Calculated properties

1. NaH(210) slab (space group Fm-3m, cubic), terminated by NaH over NaH, from the bulk band edges: DFT-HSE06 electron affinity 0.18 eV
2. CuMg2GaSe4 (space group I-42m, tetragonal), Li substitutional on Mg, growth conditions most conducive to defect formation: r²SCAN with HSE06 band edges (remark: further charges may be stable) formation energy with Fermi level in mid gap 0.16 eV
3. Pd3Te2 (space group Cmcm, orthorhombic), isolated Rh impurity: DFT-r2SCAN (remark: it replaces Pd) heat of solution at saturation 0.40 eV, change of volume -2.7 Å³ per solute atom
4. BaNiGe(100) slab (space group Pnma, orthorhombic), terminated by BaGe over Ni: DFT-r2SCAN tensile surface stress averaged over directions 0.0 N/m